LiMn2Si4B24 [P1] by r²SCAN -> calculated direct band gap 0.48 eV
Ta4NiH5 [I-4m2] by r²SCAN -> magnetic moment per atom 0.00 μB per atom
GaZrO4 [P-1] by r²SCAN -> calculated direct band gap 2.66 eV
LiAgSn<sub>2</sub>F<sub>10</sub>·2H<sub>2</sub>O [P1, no. 1], (1-12) facet by r²SCAN -> specific surface energy 0.26 J/m²
SnGaInGe<sub>2</sub>Te [Pmma, no. 51], (010) facet by r²SCAN+rVV10 -> specific surface energy 0.72 J/m²
ZnCdSi<sub>2</sub>As<sub>4</sub> [I-4, no. 82] by HSE06 -> V/N 22.8 Å3/atom
AgTeOF5 [C2/c] by r²SCAN -> magnetic moment per atom 0.00 μB per atom
Ru2O3(SO3) [P-1] by r²SCAN+rVV10 -> calculated direct band gap 0.15 eV
InGeTe [R-3m], (0001) surface by r²SCAN+rVV10 -> specific surface energy 0.12 J/m²
HfTi7 [Im-3m] by r²SCAN -> mass density 5.82 g cm⁻³, energy above the lowest-energy combination of other phases 105 meV per atom, cohesive energy per atom 4.80 eV per atom, total density of states (TDOS) at E<sub>F</sub> 1.05 per eV per atom
NaFeSe2 [P1] by r²SCAN+rVV10 -> V/N 24.0 Å3/atom
NbTa<sub>2</sub>O<sub>8</sub> [C2, no. 5] by r²SCAN -> average voltage vs. Li down to 0.05 V 0.99 V, capacity for lithium uptake on discharge to 0.05 V 736 mAh/g, volume change on Li uptake down to 0.05 V 68 %